Calculated properties

Q: What does r²SCAN ΔSCF give for an O atom (neighbours Ga at 1.82 Å (which has 4 O), Ga at 1.91 Å (5 O), Ga at 1.95 Å (5 O); 3.56 Å from the defect) at an O vacancy holding one H (charge -1; as H on metal; the missing O was bonded to 3 Ga; nearest metals Ga at 1.8 Å, Ga at 1.8 Å, Ga at 2.5 Å, Ga at 3.4 Å and Ga at 3.7 Å) in a-Ga-Zn-O (cation ratio Ga:Zn = 5:1) (remark: not checked against measurements; a learned potential made the glass; metals trap two of the electrons; without the cell's charged background, about 0.2 eV higher per unit of positive charge)?
A: The core-level O 1s binding-energy shift (relative to its element's mean in the defect-free film) is -0.29 eV.

Task: estimate the LAK ΔSCF on r²SCAN geometries result for an O atom (bonded to 1 Ti at 1.95 Å and 2 Zr at 1.99 to 2.49 Å; 2.8 Å from the defect's centre; 2.0 Å into the monoclinic ZrO2(010) from the electrode's outer plane) at F on N's site (in the electrode's outer plane) in a stack of TiN(001)/m-ZrO$_{2}$(010)/TiN(001) stack with 5.5 extra O atoms per nm² (remark: atoms' shifts narrowly missed their lab check; one small model of the interface).
Answer: core-level O 1s binding-energy shift (relative to the same atom without the defect) -0.32 eV

Q: What does r²SCAN ΔSCF give for an O atom (neighbours Ga at 1.83 Å (which has 4 O), Zn at 1.96 Å (4 O), In at 2.13 Å (6 O); 2.18 Å from the defect) at an O vacancy holding one H (charge +1; as H on metal; the missing O was bonded to 1 In, 2 Ga and 1 Zn; nearest metals Ga at 2.0 Å, Zn at 2.1 Å, In at 2.3 Å, Ga at 2.4 Å and Ga at 3.4 Å) in a-In–Ga–Zn–O with cation ratio In:Ga:Zn = 2:3:1 (remark: not checked against measurements; a learned potential made the glass; includes a lasting rearrangement of the glass; without the cell's charged background, about 0.2 eV higher per unit of positive charge)?
A: The core-level O 1s binding-energy shift (relative to its element's mean in the defect-free film) is -0.30 eV.

Task: estimate the r²SCAN ΔSCF on HSE06 geometries result for an O atom (bonded to 1 Si at 1.58 Å and 1 Hf at 2.00 Å with an angle of 125°; 3.7 Å from the defect's centre; 0.7 Å into the amorphous SiO2 from the interface) at an O vacancy with added 2 F (charge 0; 0.7 Å into the orthorhombic Hf0.5Zr0.5O2 from the interface) in a stack of interface model of orthorhombic Hf$_{0.5}$Zr$_{0.5}$O$_{2}$(100) on a-SiO$_{2}$ (remark: atoms' shifts narrowly missed their lab check; one small model of the interface; the alloy is an ordered stand-in).
Answer: core-level O 1s binding-energy shift (relative to the same atom without the defect) -0.88 eV

Task: estimate the r²SCAN ΔSCF on HSE06 geometries result for an added O atom (bonded to 2 Si at 1.62 Å with an angle of 155°; 8.1 Å into the Si from the interface) at interstitial O (charge 0; 8.1 Å into the Si from the interface) in a stack of 1.5% biaxially compressed SiO$_{2}$/Si(001) (remark: atoms' shifts narrowly missed their lab check; one small model of the interface; includes this model's interface dipole).
Answer: core-level O 1s binding-energy shift (relative to the mean line inside the amorphous SiO2 without the defect) -1.96 eV

Task: estimate the PBEsol ΔSCF on r²SCAN+rVV10 geometries result for a surface O atom (bonded to 2 La, and to Al of the adsorbate; accepting an H bond from O; 0.4 Å below the adsorbate-free surface's top heavy atom) beside the adsorbed product of the step O-H* + O-AlMe2* → (O)2AlMe* + CH4 (earlier: AlMe3 monomer binds at O-H and loses Me as CH4) on hydroxylated hexagonal La$_{2}$O$_{3}$(0001) (10.0 OH/nm²) (coverage 0.83 per nm²) (remark: its lab check passed, but had no case like this; one of several forms of this termination; the surface is metastable, as it has a lower form; the substrate's O line converged slowly; the product may have lower forms; a little less sure, as it converged slowly).
Answer: core-level O 1s binding-energy shift (relative to the substrate's own line) 0.43 eV

Q: What does LAK ΔSCF on r²SCAN geometries give for the O atom (of those within 4 Å) whose 1s level changes most at an O vacancy (charge +2) in a-In–Ga–Zn–O with cation ratio In:Ga:Zn = 5:1:6 (remark: not checked against measurements; a learned potential made the glass; without the cell's charged background, about 0.2 eV higher per unit of positive charge; some sites aren't minima in HSE06; some sites include a lasting rearrangement of the glass)?
A: The core-level O 1s binding-energy shift (relative to its element's mean in the defect-free film, mean over 28 sites) is 0.43 eV, the core-level O 1s binding-energy shift (relative to its element's mean in the defect-free film, lowest of 28 sites) is -0.91 eV, the core-level O 1s binding-energy shift (relative to its element's mean in the defect-free film, highest of 28 sites) is 1.35 eV, the core-level O 1s binding-energy shift (relative to its element's mean in the defect-free film, mean over the 3 sites where it's bonded to 2 In and 1 Zn) is 0.16 eV, the core-level O 1s binding-energy shift (relative to its element's mean in the defect-free film, mean over the 3 sites where it's bonded to 4 In) is 0.40 eV and the core-level O 1s binding-energy shift (relative to its element's mean in the defect-free film, mean over the 5 sites where it's bonded to 1 In, 1 Ga and 2 Zn) is 0.68 eV.

Task: estimate the HSE06 ΔSCF result for an O atom (bonded to 3 Al at 1.79 to 1.85 Å; 2.5 Å from the defect's centre; 1.0 Å into the amorphous Al2O3 from the interface at the N face (000-1) of GaN) at an N vacancy (charge +3; 0.9 Å into the GaN from the interface at the N face (000-1) of GaN) in a stack of (0001) GaN capped with Al$_{2}$O$_{3}$ (remark: atoms' shifts narrowly missed their lab check; one small model of the interface; the glass has partly ordered).
Answer: core-level O 1s binding-energy shift (relative to the mean line inside the amorphous Al2O3 without the defect) 1.91 eV

Q: What does r²SCAN ΔSCF give for an O atom (neighbours Ga at 1.93 Å (which has 4 O), In at 2.11 Å (5 O), In at 2.23 Å (5 O), In at 2.31 Å (6 O); 2.26 Å from the defect) at an O vacancy holding one H (charge +1; as H on metal; the missing O was bonded to 4 In; nearest metals In at 2.1 Å, In at 2.1 Å, In at 2.4 Å, In at 2.5 Å and Ga at 3.4 Å) in a-In-Ga-O (cation ratio In:Ga = 2:1) (remark: not checked against measurements; a learned potential made the glass; without the cell's charged background, about 0.2 eV higher per unit of positive charge)?
A: The core-level O 1s binding-energy shift (relative to its element's mean in the defect-free film) is 0.41 eV.

Q: What does r²SCAN ΔSCF give for an O atom (neighbours Ga at 1.84 Å (which has 4 O), Ga at 1.87 Å (4 O), Zn at 2.00 Å (4 O), In at 2.34 Å (5 O)) in a-In–Ga–Zn–O with cation ratio In:Ga:Zn = 1:4:1 (defect-free, quenched sample 5) (remark: not checked against measurements; a learned potential made the glass)?
A: The core-level O 1s binding-energy shift (relative to its element's mean in the defect-free film) is 0.93 eV.

Task: estimate the r²SCAN ΔSCF result for an O atom (neighbours Ga at 1.94 Å (which has 3 O), In at 2.13 Å (5 O), In at 2.17 Å (6 O); 2.64 Å from the defect) at an O vacancy holding one H (charge -1; as H on metal; the missing O was bonded to 2 In and 2 Ga; nearest metals Ga at 1.9 Å, In at 2.1 Å, In at 2.2 Å, Ga at 2.3 Å and Ga at 3.6 Å) in a-In-Ga-O (cation ratio In:Ga = 1:1) (remark: not checked against measurements; a learned potential made the glass; metals trap two of the electrons, and in HSE06 such forms are almost never as stable as charge +1; without the cell's charged background, about 0.2 eV higher per unit of positive charge).
Answer: core-level O 1s binding-energy shift (relative to its element's mean in the defect-free film) -1.13 eV

Task: estimate the PBEsol ΔSCF on HSE06 geometries result for an O atom (bonded to 1 B at 1.36 Å and 1 Si at 1.70 Å with an angle of 135°; bonded to the added B; 0.2 Å into the Si from the interface) at a Si dangling bond (backed by two Si and one O) with B in place of the Si (charge 0; 0.9 Å into the Si from the interface) in a stack of Si(001)–HfO$_{2}$ interface (remark: atoms' shifts narrowly missed their lab check; one small model of the interface; includes this model's interface dipole).
Answer: core-level O 1s binding-energy shift (relative to the mean line inside the amorphous HfO2 without the defect) 1.24 eV, initial-state part of the O 1s shift (relative to the mean line inside the amorphous HfO2 without the defect) 1.26 eV and final-state (screening) part of the O 1s shift (relative to the mean line inside the amorphous HfO2 without the defect) -0.02 eV

Q: What does HSE06 ΔSCF on r²SCAN geometries give for the complex formed by an interstitial copper atom and zirconium incorporated on the hafnium sublattice in monoclinic HfO$_{2}$ (charge -1, atom: O with 1 Cu at 2.02 Å, 2 Hf at 2.08 to 2.15 Å, 1 Zr at 2.17 Å and 1 O at 2.55 Å, 2.0 Å from the defect) (remark: such values missed their lab check)?
A: The core-level O 1s binding-energy shift (relative to the same site in the perfect crystal) is -0.43 eV and the core-level O 1s binding-energy shift (relative to the mean over O's sites in the perfect crystal) is -0.69 eV.

Task: estimate the r²SCAN ΔSCF on r²SCAN+rVV10 geometries result for an O atom (in C3H7O; bonded to C, and to Ga of the surface) of reacted iPrOH (split into C3H7O (on Ga) and H (on N)) on bare GaN(10-10) surface (coverage 1.01 per nm²) (remark: not checked against measurements; other products may be lower).
Answer: core-level O 1s binding-energy shift (relative to O bonded to H and C in gaseous iPrOH) -3.23 eV, initial-state part of the O 1s shift (relative to O bonded to H and C in gaseous iPrOH) -0.70 eV and final-state (screening) part of the O 1s shift (relative to O bonded to H and C in gaseous iPrOH) -2.53 eV

Task: estimate the HSE06 ΔSCF result for an O atom (bonded to 2 Al at 1.70 to 1.72 Å with an angle of 119°; 2.4 Å from the defect's centre; 5.2 Å into the amorphous Al2O3 from the interface at the Ga face (0001) of Al0.25Ga0.75N) at interstitial H (charge -1; 3.4 Å into the amorphous Al2O3 from the interface at the Ga face (0001) of Al0.25Ga0.75N) in a stack of (0001) Al$_{0.25}$Ga$_{0.75}$N capped with Al$_{2}$O$_{3}$ (remark: atoms' shifts narrowly missed their lab check; one small model of the interface; the glass has partly ordered).
Answer: core-level O 1s binding-energy shift (relative to the mean line inside the amorphous Al2O3 without the defect) -1.71 eV

Task: estimate the HSE06 ΔSCF on r²SCAN geometries result for an O atom (neighbours Ga at 1.92 Å (which has 4 O), Zn at 1.97 Å (4 O), Zn at 2.05 Å (4 O), Zn at 2.13 Å (3 O); 2.51 Å from the defect) at an O vacancy holding one H (charge -1; as H on metal; the missing O was bonded to 1 Ga and 3 Zn; nearest metals Ga at 1.6 Å, Zn at 1.8 Å, Zn at 2.1 Å, Zn at 2.7 Å and Ga at 3.2 Å) in a-Ga-Zn-O (cation ratio Ga:Zn = 1:5) (remark: not checked against measurements; a learned potential made the glass; metals trap two of the electrons, and in HSE06 such forms are almost never as stable as charge +1; without the cell's charged background, about 0.2 eV higher per unit of positive charge).
Answer: core-level O 1s binding-energy shift (relative to its element's mean in the defect-free film) 0.28 eV

Task: estimate the PBEsol ΔSCF on HSE06 geometries result for an O atom (bonded to 1 Ga at 1.90 Å, 1 Zn at 1.99 Å and 1 Hf at 2.03 Å; 3.1 Å from the defect's centre; 0.2 Å into the amorphous InGa3Zn2O8 from the interface) at a Ga vacancy with added 3 H (charge 0; 2.5 Å into the amorphous InGa3Zn2O8 from the interface) in a stack of amorphous HfO2 on amorphous InGa3Zn2O8 (remark: atoms' shifts narrowly missed their lab check; one small model of the interface).
Answer: core-level O 1s binding-energy shift (relative to the same atom without the defect) 0.07 eV, initial-state part of the O 1s shift (relative to the same atom without the defect) 0.02 eV and final-state (screening) part of the O 1s shift (relative to the same atom without the defect) 0.05 eV

Q: What does HSE06 ΔSCF on r²SCAN geometries give for an O atom (neighbours Ga at 1.83 Å (which has 4 O), In at 2.08 Å (5 O), In at 2.20 Å (6 O)) in amorphous In-Ga oxide (In:Ga = 1:2) (defect-free, quenched sample 3) (remark: not checked against measurements; a learned potential made the glass)?
A: The core-level O 1s binding-energy shift (relative to its element's mean in the defect-free film) is -0.55 eV.

Task: estimate the r²SCAN ΔSCF on HSE06 geometries result for an O atom (bonded to 2 Hf at 2.02 to 2.06 Å and 1 In at 2.04 Å; 3.1 Å from the defect's centre; 1.2 Å into the amorphous HfO2 from the interface) at interstitial H (charge +1; 1.0 Å into the amorphous In2O3 from the interface) in a stack of a-HfO$_{2}$ on a-In$_{2}$O$_{3}$ (remark: atoms' shifts narrowly missed their lab check; one small model of the interface; includes this model's interface dipole).
Answer: core-level O 1s binding-energy shift (relative to the mean line inside the amorphous In2O3 without the defect) 0.40 eV

Task: estimate the PBEsol ΔSCF on HSE06 geometries result for an O atom (bonded to 2 Si at 1.61 to 1.62 Å with an angle of 142°; 2.9 Å from the defect's centre; 2.4 Å into the amorphous SiO2 from the interface) at an O vacancy with added Cl (charge +1; 0.4 Å into the amorphous SiO2 from the interface) in a stack of amorphous SiO$_{2}$ on an amorphous InGaZnO$_{4}$ substrate (structural model 2) (remark: atoms' shifts narrowly missed their lab check; one small model of the interface; includes a wider rearrangement of the stack; includes this model's interface dipole).
Answer: core-level O 1s binding-energy shift (relative to the mean line inside the amorphous InGaZnO4 without the defect) 2.16 eV, initial-state part of the O 1s shift (relative to the mean line inside the amorphous InGaZnO4 without the defect) 0.48 eV and final-state (screening) part of the O 1s shift (relative to the mean line inside the amorphous InGaZnO4 without the defect) 1.68 eV

Task: estimate the HSE06 ΔSCF on r²SCAN+rVV10 geometries result for an O atom (bonded to N of the surface) of reacted O3 (split into H2NO (with NH2 from the slab, with no bond to the surface) and O2 (on Si)) on α-cristobalite SiO$_{2}$(101) slab carrying 4.9 NH$_{2}$ per nm² of surface (coverage 0.61 per nm²) (remark: not checked against measurements; one of several forms of this termination; the surface is metastable, as it has a lower form; other products may be lower; less sure, as electrons probably drifted into a level that the hole pulls down).
Answer: core-level O 1s binding-energy shift (relative to O bonded to O in gaseous O3) -3.75 eV

Task: estimate the PBEsol ΔSCF on HSE06 geometries result for an O atom (bonded to 1 H at 0.97 Å, 1 Si at 1.70 Å and 1 Ga at 1.94 Å; bonded to the added H; 1.1 Å into the amorphous SiO2 from the interface at the Ga face (0001) of GaN) at an O vacancy with added H (charge +3; 1.6 Å into the amorphous SiO2 from the interface at the Ga face (0001) of GaN) in a stack of GaN/SiO$_{2}$ heterostructure formed on the polar surfaces of GaN (remark: atoms' shifts narrowly missed their lab check; one small model of the interface; atoms move off their sites; the passivant doesn't stay bonded at the defect).
Answer: core-level O 1s binding-energy shift (relative to the same atom without the defect) 4.29 eV, initial-state part of the O 1s shift (relative to the same atom without the defect) 3.85 eV and final-state (screening) part of the O 1s shift (relative to the same atom without the defect) 0.44 eV

Q: What does r²SCAN ΔSCF give for an O atom (neighbours Ga at 1.92 Å (which has 4 O), Zn at 1.96 Å (4 O), Zn at 2.03 Å (3 O), Zn at 2.15 Å (5 O); 2.89 Å from the defect) at an O vacancy (charge 0; the missing O was bonded to 1 Ga and 2 Zn; nearest metals Ga at 1.5 Å, Zn at 1.7 Å, Zn at 2.2 Å, Zn at 3.1 Å and Zn at 3.2 Å) in a-In–Ga–Zn–O with cation ratio In:Ga:Zn = 1:1:4 (remark: not checked against measurements; a learned potential made the glass)?
A: The core-level O 1s binding-energy shift (relative to its element's mean in the defect-free film) is 0.20 eV.

Q: What does LAK ΔSCF on r²SCAN geometries give for an O atom (of a hydroxyl; neighbours Ga at 1.88 Å (which has 4 O), Zn at 2.00 Å (5 O); H at 0.966 Å; 0.97 Å from the defect) at interstitial H (charge +1; as a hydroxyl; nearest metals Ga at 2.4 Å, Zn at 2.4 Å, Ga at 3.0 Å, Zn at 3.1 Å and Zn at 3.5 Å) in a-Ga-Zn-O (cation ratio Ga:Zn = 1:1) (remark: a learned potential made the glass; without the cell's charged background, about 0.2 eV higher per unit of positive charge)?
A: The core-level O 1s binding-energy shift (relative to its element's mean in the defect-free film) is 2.10 eV.